dehydrated amorphous SiO$_{2}$ with strained, exposed Si sites and 1.4 free OH/nm², C atom (bonded to 3 H and N; one of 6 alike) of intact adsorbed SiH(NMe2)3, coverage 0.69 per nm² | HSE06 ΔSCF on r2SCAN+rVV10 geometries (remark: not checked against measurements; one small patch, and a learned potential made the glass; the surface is metastable, as it has a lower form; at best metastable, as a reacted form is lower) | core-level C 1s binding-energy shift (relative to C bonded to 3 H and N in gaseous SiH(NMe2)3): 0.94 eV
bare Si0.5Ge0.5(100), with buckled dimers (p(2×2)), C atom (bonded to H, 2 C and O) of intact adsorbed iPrOH, coverage 0.82 per nm² | HSE06 ΔSCF on r2SCAN+rVV10 geometries (remark: not checked against measurements; one random arrangement of the alloy; less sure, as electrons probably drifted into a level that the hole pulls down) | core-level C 1s binding-energy shift (relative to C bonded to H, O and 2 C in gaseous iPrOH): -0.06 eV
bare Mo(110), C atom (bonded to 2 H, O and C; one of 4 alike) of intact adsorbed Hf(OEt)4, coverage 0.65 per nm² | PBEsol ΔSCF on r2SCAN+rVV10 geometries (remark: not checked against measurements) | core-level C 1s binding-energy shift (relative to C bonded to 2 H, O and C in gaseous Hf(OEt)4, after adding the adsorbate-free surface's work function): -1.06 eV
bare Ir(111) slab, C atom (bonded to 3 C, and to Ir of the surface) of intact adsorbed (1,3-cyclohexadiene)(methylcyclopentadienyl)iridium, coverage 0.98 per nm² | PBEsol ΔSCF on r2SCAN+rVV10 geometries (remark: not checked against measurements; partly dissociated, with a bond stretched by over 18%) | core-level C 1s binding-energy shift (relative to C bonded to 3 C and Ir in gaseous Ir(MeCp)(chd), after adding the adsorbate-free surface's work function): -0.67 eV